DFT results

When randomly distributed Ti vacancies in TiSi2 [Fddd] (2.9 per 100 lattice sites, or 9% of the Ti sites) is calculated with DFT (PBEsol), the typical distance from Ti to the nearest Ti is 3.14 Å, the typical distance from Ti to the nearest Si is 2.53 Å and the typical distance from Si to the nearest Si is 2.51 Å.